At the LAK level, Mg4Pb4Te3SSe4 (P1) (remark: doubtful: it includes the strain energy of another functional's geometry) shows an energy of mixing from MgPbSSe and MgPbTeSe in the C2/m structure of 3.972 meV/atom.